Calculated properties

crystal & symmetry & system & theory & remark & result \\
\hline
amorphous InGaO_x (In/Ga = 2/1) & - & O atom (bonded to 4 In; 3.53 Å from the defect) at interstitial H (charge +1; as a hydroxyl; nearest metals In at 2.5 Å, In at 2.7 Å, In at 2.7 Å, In at 2.8 Å and In at 2.9 Å) & r²SCAN & such values missed their lab check; a learned potential made the glass & C_Q(¹⁷O) 2.14 MHz; electric-field-gradient (EFG) asymmetry η 0.39 \\
pristine Ag(111) & - & ordered monolayer of the alkyne C14H26 (R-C≡CH → RCC* + ½ H2, R = dodecyl) & BEEF-vdW on rev-vdW-DF2 geometries & this kind of calculation missed its lab check & energetically most favorable coverage on a per-molecule basis (out of 3.97, 4.63 and 5.56) 5.56 molecules/nm² \\
B3-type ZnO with cation-site occupancies of 16.7% Na and 16.7% Y & - & zero stress, one Zn$_{32}$Na$_8$Y$_8$O$_{48}$ special quasirandom structure (SQS) & r²SCAN & not checked against measurements & unit-cell edge length a 4.721 angstrom \\
reaction Al(N(CH3)2)3* → Al(N(CH3)2)2* + N(CH3)2* on Al/Ni-terminated NiAl(110) precovered with 1.2 iPr-amd per nm² & - & 1.64 nm² cell, iPr-amd: N,N'-diisopropylacetamidinate & harmonic transition-state theory on RPBE//rev-vdW-DF2 & may be too fast, as any rise to the separated fragments isn't counted; the reactant is unbound in this method, so this means little & log10 k$_f$(200 °C) in s⁻¹ 4.9; log10 k$_f$(300 °C) in s⁻¹ 6.4; log10 k$_f$(400 °C) in s⁻¹ 7.4 \\
an N dangling bond (backed by two Al and one Ga) with added F near the interface of SiO2 on the polar faces of Al0.25Ga0.75N & - & 1.0 Å into the Al0.25Ga0.75N from interface 2, the N face, (000-1), of Al0.25Ga0.75N against SiO2 & HISS & one site in one model; the site was built around H, so may be tight; a lower structure may be missing; the passivant doesn't stay bonded at the defect; the defect moves or rebonds away from this site; not checked against measurements & passivation reaction energy E$_r$ (products minus reactants) using F$_2$ molecules as the reference, with the Fermi level halfway between the Al$_{0.25}$Ga$_{0.75}$N band edges -1.27 eV; defect passivation reaction energy from HF evolving 1/2 H$_2$, exothermic negative, E$_F$ at midgap of Al$_{0.25}$Ga$_{0.75}$N 1.77 eV \\
a (111) superlattice of perovskite CaTiO3 and CaZrO3 & - & 1 and 1 cation planes in turn, stress-free, space group P21/c & DD-PBE0 on r²SCAN+rVV10 geometries & not checked against measurements & computed energy gap 4.76 eV \\
N vacancy close to the GaN(0001)/HfO$_2$ interface & - & 0.9 Å inside GaN from its N-polar (000-1) interface with HfO$_2$ (interface 2), bonded to 3 Ga and 1 Hf & HSE06 & one site in one model; one charge is only metastable; this method missed its lab check; includes rebonding & defect transition level above the valence band of GaN for charge -2 → -3, without lattice relaxation after the transition 4.21 eV; lattice relaxation energy following the vertical -2 → -3 transition 0.83 eV; defect transition level above the valence band of GaN for charge -3 → -2, without lattice relaxation after the transition 2.59 eV; lattice relaxation energy following the vertical -3 → -2 transition 0.79 eV; mass-weighted structural difference between the equilibrium geometries in charge states -2 and -3 6.9 amu^½ Å \\
threefold-coordinated Si atom bonded to two Si and one O, close to the HfSiO$_4$/Si(001) interface & - & 0.7 Å into the Si from interface 1, the upper (001) face of Si against HfSiO4, total charge 0, reaction: Si• + H2O → Si-OH + H & HISS & one path at one site in one model; the start was held apart, and is no minimum; the released atom ends up bonded, not free; the path dips below its start; not checked against measurements & E$_{IS}$ − E(DB⁰) − E(H$_2$O, gas) 0.29 eV \\
HfSiO4 & I41/amd & P on Si's site next to Si on Hf's site, charge -1, atom: Si with 3 O at 1.85 to 2.03 Å, part of the defect & HSE06 ΔSCF on r²SCAN geometries & such values missed their lab check; the frozen core may make Si's shifts 10 to 20% too large & Si 2p core-electron binding energy shift (ΔCEBE) relative to the pristine lattice -1.31 eV \\
amorphous phase of In-Ga-Zn-O with 1:3:6 cation stoichiometry & - & Zn atom (bonded to 4 O; 3.61 Å from the defect) at interstitial H (charge -1; as H on metal; nearest metals Zn at 1.6 Å, In at 2.2 Å, Zn at 2.6 Å, Ga at 2.7 Å and Ga at 3.1 Å) & HSE06 on r²SCAN geometries & such values missed their lab check; a learned potential made the glass; usually not the lowest form at this charge; includes a lasting rearrangement of the glass & ⁶⁷Zn quadrupole coupling constant (C_Q) 21.6 MHz \\
α-Al$_2$O$_3$ with a hydroxylated (0001) facet carrying terminal OH at 5.1 nm⁻² and bridged OH at 5.1 nm⁻² & - & Br atom (bonded to Al of the surface; accepting an H bond from O) of reacted HBr (split into Br (on Al) and H (on O)), at a coverage of 0.73/nm² & PBEsol ΔSCF on r²SCAN+rVV10 geometries & not checked against measurements; other products may be lower & Br 3d5/2 XPS chemical shift referenced to the Br atom bonded to H in the free HBr molecule -2.70 eV \\
C on 1L 1T-SnS$_2$ (one adsorbed atom) & - & - & r²SCAN+rVV10 & not checked against measurements; the adatom is metastable, as it's lower once it enters or rearranges the surface; may depend on the cell and k-mesh & ΔE$_{ads}$ from the free atom (negative = exothermic) -3.733 eV \\
β-gallium oxide & #12 & complex of Li on the Ga site and C on the O site, charge +1, spin 1/2, on the Ga site with 6 O at a mean 2.00 Å and the O site with 4 Ga at a mean 2.01 Å, about Cs symmetry, nucleus: Ga with 5 O at 1.91 to 2.00 Å, 3.41 Å from the atom with the most spin, mean of 2 alike & DD-PBE0 on HSE06 geometries & this charge is never the stable one & ⁶⁹Ga nuclear quadrupole coupling eQV_zz/h 38.8 MHz; net spin within the atom's Voronoi cell 0.004 electrons \\
InGaZnO$_4$ (amorphous, quench rate = 3 K/ps) & - & Zn atom (neighbours O at 1.96, 2.02 and 2.03 Å; H at 1.61 Å; nearest metal Zn at 2.65 Å; 1.61 Å from the defect) at an O vacancy with one H 2.1 Å away (charge -1; as H on metal; the missing O was bonded to 2 In, 1 Ga and 1 Zn; the metals nearest to the vacant site are In at 1.3 Å, In at 2.1 Å, Ga at 2.3 Å, Zn at 2.7 Å and Ga at 3.4 Å) & r²SCAN ΔSCF & not checked against measurements; a learned potential made the glass; metals trap two of the electrons, and in HSE06 such forms are almost never as stable as charge +1; without the cell's charged background, about 0.2 eV higher per unit of positive charge & Zn 2p XPS binding energy shift vs. the mean over Zn atoms in the defect-free film 0.25 eV \\
gas-phase ligand exchange Ir(CH2CHCHCH2)Cp + AlCl3 → Ir(CH2CHCHCH2)Cl + AlCpCl2 & - & - & ωB97X-D3(BJ) & - & TS entropy at 298 K and 1 bar relative to separated reactants (singlet pathway, step 1 of 2) -177.8 J/(mol K); ZPE correction to the TS enthalpy relative to the isolated reactants (singlet surface, step 1 of 2) 0.5 kJ/mol \\
aqueous conversion of [Hf(HPO4)(OH)(H2O)4]⁺ (pentagonal bipyramidal, singlet, ligand bound by 2 phosphoryl O, protonated at phosphoryl O) to [Hf(HPO4)(OH)(H2O)5]⁺ (dodecahedral, singlet, ligand bound by 2 phosphoryl O, protonated at phosphoryl O) & - & balanced by liquid water; ligand, in any protonation state: phosphate & r²SCAN-D4/SMD//B3LYP-D4 with no outer waters & not checked against measurements & standard Gibbs energy difference (products − reactants) at 25 °C 13.1 kJ/mol \\